DFT results

tetragonal AlGaIn2N4 in I-4, No. 82 was studied in GFN1-xTB (tight binding), where its volume equals 14.7 Å³/atom.

monoclinic MoTiGe2Si2 in C2, No. 5 was studied in PET-OMAD-S (machine-learned potential), where its volume equals 14.3 Å³/atom.

ThCN in C2/m (-1% biaxial strain in the (100) plane) was studied in r²SCAN, where its volume equals 16.8 Å³/atom.

monoclinic Ta2ScYO8 in P2, No. 3 (+1% uniaxial strain parallel to [010]) was studied in GGA-PBE, where its volume equals 12.4 Å³/atom.